Calculated properties

a-SiO2 slab with 4.1 surface OH per nm², reaction O-H* + RuO4 → O-RuO3(OH)* at a full inhibitor layer of 2,2,6,6-tetramethyl-3,5-heptanedione (enol) (bound by Hthd + OH* → C11H19O2* + H2O; 1.4 per nm²), less one molecule per cell,, 1.45 nm² surface unit cell, gas-phase pressure of 10 Pa
functional: transition-state theory on optB88-vdW//r2SCAN+rVV10
remark: not checked against measurements; one patch of a glass that a learned potential made; the product can fall back, so it assumes a further step that takes 1 s; the slab has a lower form; with estimated vibrations
log10 of the net rate per site in s⁻¹, ignoring competing reactions (150 °C): -18.4
log10 of the net rate per site in s⁻¹, ignoring competing reactions (250 °C): -17.2
log10 of the net rate per site in s⁻¹, ignoring competing reactions (350 °C): -16.4

a-Al2O3 slab with 7.2 surface OH per nm², reaction [C5H7O2]* + Mo(PhEt)2 → [C5H7O2]Mo(PhEt)* + PhEt (Mo(PhEt)2 = bis(ethylbenzene)molybdenum) at a full inhibitor layer of acetylacetone (enol) (bound by Hacac + OH* → C5H7O2* + H2O; 3.6 per nm²), 1.11 nm² surface unit cell, gas-phase pressure of 10 Pa
functional: transition-state theory on optB88-vdW//r2SCAN+rVV10
remark: not checked against measurements; crowded by its periodic images; from a constrained structure, not a true saddle; one patch of a glass that a learned potential made; the slab has a lower form; the top may be a constrained point on the way into the layer; the true top may be higher; with estimated vibrations
log10 of the net rate per site in s⁻¹, ignoring competing reactions (150 °C): -17.9
log10 of the net rate per site in s⁻¹, ignoring competing reactions (250 °C): -14.9
log10 of the net rate per site in s⁻¹, ignoring competing reactions (350 °C): -12.9

a-Si3N4 with 4.3 NH2/nm² and 4.3 NH/nm², reaction Ru(dmbd)(CO)3 → RuC9H10O3(NH2)* (in which the surface's Si-N bond parts, with what it took from the surface in brackets; Ru(dmbd)(CO)3 = tricarbonyl(2,3-dimethylbutadiene)ruthenium) at a full inhibitor layer of acetylacetone (enol) (bound by Hacac + NH2* → C5H7O2* + NH3; 3.4 per nm²), less one molecule per cell,, 1.16 nm² surface unit cell, gas-phase pressure of 10 Pa
functional: transition-state theory on HSE06-D3(BJ)//r2SCAN+rVV10
remark: not checked against measurements; its edge-sharing tetrahedra may be unusually reactive; one patch of a glass that a learned potential made; the product can fall back, so it assumes a further step that takes 1 s; the slab has a lower form; with estimated vibrations
log10 of the net rate per site in s⁻¹, ignoring competing reactions (150 °C): -24.5
log10 of the net rate per site in s⁻¹, ignoring competing reactions (250 °C): -23.0
log10 of the net rate per site in s⁻¹, ignoring competing reactions (350 °C): -21.9

a-HfO2 slab with 6.7 surface OH per nm², reaction O-H* + HfCp(NMe2)3 → O-Hf(C5H5)(NMe2)2* + HNMe2 (HfCp(NMe2)3 = (cyclopentadienyl)tris(dimethylamido)hafnium), 1.19 nm² surface unit cell, gas-phase pressure of 10 Pa
functional: transition-state theory on rev-vdW-DF2//r2SCAN+rVV10
remark: this method missed its lab check on sticking probabilities; a lower path may exist; includes a rearrangement of the surface; one patch of a glass that a learned potential made
log10 of the net rate per site in s⁻¹, ignoring competing reactions (150 °C): 4.1
log10 of the net rate per site in s⁻¹, ignoring competing reactions (250 °C): 4.1
log10 of the net rate per site in s⁻¹, ignoring competing reactions (350 °C): 3.7
log10 of the net rate per site in s⁻¹, ignoring competing reactions (450 °C): 2.5

Si0.5Ge0.5(100)-(2×1), with one H on each dimer atom, reaction Ge-H* + BCl3 → Ge-Cl* + BHCl2, 1.22 nm² cell, gas at 10 Pa
functional: transition-state theory on HSE06-D3(BJ)//r2SCAN+rVV10
remark: r2SCAN+rVV10 missed its lab check on sticking probabilities; one random arrangement of the alloy
log10 of the net rate per site in s⁻¹, ignoring competing reactions (150 °C): -1.4
log10 of the net rate per site in s⁻¹, ignoring competing reactions (250 °C): -1.1
log10 of the net rate per site in s⁻¹, ignoring competing reactions (350 °C): -0.8
log10 of the net rate per site in s⁻¹, ignoring competing reactions (450 °C): -0.6

clean ruthenium (0001) surface, reaction [C2F3O2]* + HfCl4 → Cl* + [C2F3O2]HfCl3* at a full inhibitor layer of CF3COOH (bound by CF3COOH → C2O2F3* + ½ H2; 6.3 per nm²), less one molecule per cell,, 1.57 nm² surface unit cell, gas-phase pressure of 10 Pa
functional: transition-state theory on optB88-vdW//r2SCAN+rVV10
remark: not checked against measurements; from a constrained structure, not a true saddle; the top may be a constrained point on the way into the layer; with estimated vibrations
log10 of the net rate per site in s⁻¹, ignoring competing reactions (150 °C): -9.8
log10 of the net rate per site in s⁻¹, ignoring competing reactions (250 °C): -8.0
log10 of the net rate per site in s⁻¹, ignoring competing reactions (350 °C): -7.1

clean tungsten (110) surface, reaction Mo(cht)(CO)3 → Mo(cht)(CO)3* (between the inhibitors; Mo(cht)(CO)3 = tricarbonyl(cycloheptatriene)molybdenum) at a full inhibitor layer of bis(dimethylamino)dimethylsilane (bound by SiMe2(NMe2)2 → SiC4H12N* + C2H6N*; 1.3 per nm²), 1.48 nm² surface unit cell, gas-phase pressure of 10 Pa
functional: transition-state theory on r2SCAN+rVV10
remark: not checked against measurements; from a constrained structure, not a true saddle; the inhibitors move aside, over an unknown barrier; the top may be a constrained point on the way into the layer; with estimated vibrations
log10 of the net rate per site in s⁻¹, ignoring competing reactions (150 °C): -12.2
log10 of the net rate per site in s⁻¹, ignoring competing reactions (250 °C): -10.8
log10 of the net rate per site in s⁻¹, ignoring competing reactions (350 °C): -9.8

Mo(110)-(2×1)-O (0.5 ML, threefold hollow sites), reaction Hf(NMe2)4 → HfC6H18N3* + C2H6N* (Hf(NMe2)4 = tetrakis(dimethylamido)hafnium), 1.12 nm² surface unit cell, gas-phase pressure of 10 Pa
functional: transition-state theory on r2SCAN+rVV10
remark: this method missed its lab check on sticking probabilities; no saddle was found; the adsorbed molecule has a nearly broken bond; the product can fall back, so it assumes a further step that takes 1 s
log10 of the net rate per site in s⁻¹, ignoring competing reactions (150 °C): 4.1
log10 of the net rate per site in s⁻¹, ignoring competing reactions (250 °C): 4.1
log10 of the net rate per site in s⁻¹, ignoring competing reactions (350 °C): 4.0
log10 of the net rate per site in s⁻¹, ignoring competing reactions (450 °C): 3.0

wurtzite CoO(0001) with 5.7 bridging OH per nm² (a model of cobalt's native oxide), reaction O-H* + Ru(EtCp)2 → O-Ru(EtCp)* + EtCpH (Ru(EtCp)2 = bis(ethylcyclopentadienyl)ruthenium), 1.40 nm² cell, gas at 10 Pa
functional: transition-state theory on rev-vdW-DF2//r2SCAN+rVV10
remark: this method missed its lab check on sticking probabilities; this method nearly closes the oxide's gap
log10 of the net rate per site in s⁻¹, ignoring competing reactions (150 °C): -12.3
log10 of the net rate per site in s⁻¹, ignoring competing reactions (250 °C): -10.2
log10 of the net rate per site in s⁻¹, ignoring competing reactions (350 °C): -8.7
log10 of the net rate per site in s⁻¹, ignoring competing reactions (450 °C): -7.6

hydroxylated m-ZrO2(-111) with 4.5 bridging OH/nm², reaction O-H* + MoO2Cl2 → O-MoO2Cl* + HCl, 1.33 nm² surface unit cell, gas-phase pressure of 10 Pa
functional: transition-state theory on ωB97M-V//r2SCAN+rVV10
remark: r2SCAN+rVV10 missed its lab check on sticking probabilities; a higher saddle may lie on the way; includes a rearrangement of the surface; the saddle covers only part of the step
log10 of the net rate per site in s⁻¹, ignoring competing reactions (150 °C): 4.2
log10 of the net rate per site in s⁻¹, ignoring competing reactions (250 °C): 4.2
log10 of the net rate per site in s⁻¹, ignoring competing reactions (350 °C): 4.2
log10 of the net rate per site in s⁻¹, ignoring competing reactions (450 °C): 4.1

clean copper (111) surface, reaction RuCp2 → Ru(C5H5)* + C5H5* (RuCp2 = bis(cyclopentadienyl)ruthenium), 0.88 nm² surface unit cell, gas-phase pressure of 10 Pa
functional: transition-state theory on rev-vdW-DF2//r2SCAN+rVV10
remark: this method missed its lab check on sticking probabilities; the saddle may be that of another motion; with estimated vibrations
log10 of the net rate per site in s⁻¹, ignoring competing reactions (150 °C): -24.0
log10 of the net rate per site in s⁻¹, ignoring competing reactions (250 °C): -19.4
log10 of the net rate per site in s⁻¹, ignoring competing reactions (350 °C): -16.2
log10 of the net rate per site in s⁻¹, ignoring competing reactions (450 °C): -13.8

amorphous WO3 with 4.1 OH per nm² (a model of tungsten's native oxide), reaction OH* + BuPO3H2 → O2P(OH)Bu* + H2O (BuPO3H2 = butylphosphonic acid), 1.46 nm² cell, gas at 10 Pa
functional: transition-state theory on rev-vdW-DF2//r2SCAN+rVV10
remark: this method missed its lab check on sticking probabilities; an upper limit; from a constrained structure, not a true saddle; one patch of a glass that a learned potential made; with estimated vibrations
log10 of the net rate per site in s⁻¹, ignoring competing reactions (150 °C): -1.5
log10 of the net rate per site in s⁻¹, ignoring competing reactions (250 °C): 0.5
log10 of the net rate per site in s⁻¹, ignoring competing reactions (350 °C): -0.1
log10 of the net rate per site in s⁻¹, ignoring competing reactions (450 °C): -0.6

amorphous MoO3 with 4.1 OH per nm² (a model of molybdenum's native oxide), reaction Ru(tmm)(CO)3 → Ru(tmm)(CO)2* + CO (Ru(tmm)(CO)3 = tricarbonyl(trimethylenemethane)ruthenium) at a full inhibitor layer of acetic acid (bound by AcOH + OH* → C2H3O2* + H2O; 4.1 per nm²), 1.46 nm² cell, gas at 10 Pa
functional: transition-state theory on rev-vdW-DF2//r2SCAN+rVV10
remark: not checked against measurements; a structure isn't fully relaxed; from a constrained structure, not a true saddle; one patch of a glass that a learned potential made; the reference layer relaxed to a lower form; with estimated vibrations
log10 of the net rate per site in s⁻¹, ignoring competing reactions (150 °C): -15.5
log10 of the net rate per site in s⁻¹, ignoring competing reactions (250 °C): -12.6
log10 of the net rate per site in s⁻¹, ignoring competing reactions (350 °C): -10.6

clean cobalt (0001) surface, reaction Ru(C6H6)(chd) → C12H13Ru* + H* (by C-H scission; Ru(C6H6)(chd) = (benzene)(1,3-cyclohexadiene)ruthenium), 0.84 nm² surface unit cell, gas-phase pressure of 10 Pa
functional: transition-state theory on optB88-vdW//r2SCAN+rVV10
remark: r2SCAN+rVV10 missed its lab check on sticking probabilities; a higher saddle may lie on the way; assumes that the H is carried off; crowded by its periodic images; the adsorbed molecule has a nearly broken bond
log10 of the net rate per site in s⁻¹, ignoring competing reactions (150 °C): 0.4
log10 of the net rate per site in s⁻¹, ignoring competing reactions (250 °C): 2.8
log10 of the net rate per site in s⁻¹, ignoring competing reactions (350 °C): 3.9
log10 of the net rate per site in s⁻¹, ignoring competing reactions (450 °C): 4.0

Cu2O(100) surface bearing 5.6 bridging OH groups per nm², representing the native oxide of copper, reaction [C4H10O3P]* + Ru(tmm)(CO)3 → [C4H10O3P]Ru(tmm)(CO)2* + CO (Ru(tmm)(CO)3 = tricarbonyl(trimethylenemethane)ruthenium) at a full inhibitor layer of butylphosphonic acid (bound by BuPO3H2 + OH* → PC4H10O3* + H2O; 5.6 per nm²), 1.43 nm² surface unit cell, gas-phase pressure of 10 Pa
functional: transition-state theory on rev-vdW-DF2//r2SCAN+rVV10
remark: not checked against measurements; from a constrained structure, not a true saddle; the final products' energy is unknown; with estimated vibrations
log10 of the net rate per site in s⁻¹, ignoring competing reactions (150 °C): -82.1
log10 of the net rate per site in s⁻¹, ignoring competing reactions (250 °C): -66.5
log10 of the net rate per site in s⁻¹, ignoring competing reactions (350 °C): -56.0